First-principles data

| formula | space group | case | functional | remark | result |
|---|---|---|---|---|---|
| Be+Ti co-substituted rocksalt AlN (cation-site fractions: 8.33% Be, 8.33% Ti) | - | zero stress, one Al40Be4Ti4N48 special quasirandom structure (SQS) | r²SCAN | the same calculation in r2SCAN+rVV10 missed its lab check | energy referenced to the wurtzite polymorph 291.0 meV per formula unit |
| NH3 adsorbed on Mo(110) precovered with 1.1 PhMe per nm² | - | lateral cell area: 1.75 nm² | optB88-vdW//rev-vdW-DF2 | the same calculation in rev-vdW-DF2 missed its lab check on clean surfaces; the clean surface's cell may differ in width | ΔE_ads relative to the clean surface (positive = weaker adsorption) 0.17 eV |
| In-Ga-Zn oxide (amorphous, 2:3:1 metal atomic ratio) | - | O atom (bonded to 1 In and 2 Ga; 3.31 Å from the defect) at an O vacancy holding one H (charge -1; as H on metal; the missing O was bonded to 2 In, 1 Ga and 1 Zn; nearest metals In at 1.7 Å, Zn at 2.2 Å, Ga at 2.3 Å, In at 3.1 Å and Ga at 3.4 Å) | r²SCAN | not checked against measurements; a learned potential made the glass; it may ionize in a larger cell; metals trap two of the electrons, and in HSE06 such forms are almost never as stable as charge +1; without the cell's charged background, about 0.2 eV higher per unit of positive charge; with the core hole its sign may differ | initial-state chemical shift of the O 1s binding energy from its mean in the defect-free film 0.32 eV; O 1s binding energy shift without final-state effects, relative to the same atom in the absence of the defect 0.04 eV |
| Ge(111), with one H on each top Ge atom | - | etch step (*Ge)3GeH + Br2(g) → (*Ge)3GeBr + HBr(g) (Br2 replacing H), 1.25 nm² cell | r2SCAN+rVV10 | - | ZPE correction to the reaction energy (separated reactants → separated products) -0.03 eV |
| Ru(0001) with 0.25 ML of O in hcp hollows, (2×2) | - | band of the antisymmetric Ru-O stretch of O bonded to In and three Ru (2 modes per cell) at the reacting site after the step InMe3 → InMe2* + Me*, A_cell = 1.0 nm² | rev-vdW-DF2 | such values missed their lab check in r2SCAN+rVV10; the product may have lower forms | intensity-weighted band centre (harmonic) 367 1/cm |
| amorphous In-Zn-O with In:Zn = 1:3 | - | In atom (bonded to 6 O; 2.73 Å from the defect) at an O vacancy holding two H (charge +2; as one H on metal and a hydroxyl; the missing O was bonded to 1 In and 3 Zn; nearest metals In at 1.9 Å, Zn at 2.2 Å, Zn at 2.2 Å, Zn at 2.3 Å and In at 3.3 Å) | LAK on r2SCAN geometries | such values missed their lab check, which had only other elements; a learned potential made the glass | ¹¹⁵In quadrupole coupling C_Q (eQV_zz/h) -182 MHz |
| wurtzite AlN | P63mc | Pt on Al's site, net spin 1 μB at charge -2 and 0 μB at charge -3 | DD-r2SCAN | such values missed their lab check | classical (Franck-Condon) emission energy for radiative electron capture at charge -2 0.79 eV; vertical photoionisation energy for electron release from charge state -3 2.84 eV; vertical emission energy for radiative hole capture at charge state -3 3.80 eV; vertical photoionisation energy for hole release from charge state -2 5.86 eV |
| cubic Y2O3 | Ia-3 | O self-interstitial, spin magnetic moments of 1 and 0 μB in charge states +1 and 0, respectively | HISS | - | total mass-weighted distortion ΔQ (+1/0) 3.90 amu^½ Å; peak atomic displacement for the +1/0 charge-state pair 0.48 Å |
| HF-dosed m-WO3(001), initially clean, at an uptake of 5.5 HF nm⁻² | - | removal of one surface atom as H2O(g), A = 1.08 nm² per surface cell | r2SCAN+rVV10 | not checked against measurements; an upper bound | lowest-energy removal cost among the sites examined, any ligands taken off the surface 1.16 eV |
| MgO | Fm-3m | Ti on Mg's site next to interstitial H, in its lowest form at each charge | r²SCAN | not checked against measurements | (1+/0) donor level above the valence band 3.50 eV; shift per unit pressure of the (+1/0) defect level measured from the valence band edge, ET − EV 14 meV/GPa; pressure coefficient of the energy separation from the (+1/0) level up to the CBM 48 meV/GPa |
| overall reaction 5 Mo[N(CH3)2]4(g) + 3 SiH3CH3(g) → Mo5Si3(s) + 20 CH3NCH2(g) + 13 H2(g) + 3 CH4(g) | - | - | ωB97M-V with measured sublimation enthalpies and rev-vdW-DF2's formation energy of the solid | this method missed its lab check | heat of reaction at 298 K (ΔH) 5.36 eV |
| hydrogen-covered 2×1 silicon (001) surface | - | band of the bend of SiH bonded to two Si and Sn (the lower in wavenumber of 2 such; one mode per cell) at the reacting site after the step H* + H* → H2(g) (at neighbouring atoms of two dimers in one row (Si-H and Sn-H)), A_cell = 2.4 nm² | r2SCAN+rVV10 | the product may have lower forms | harmonic normal-mode frequency 584 1/cm; ω_harm (D in place of H) 428 1/cm |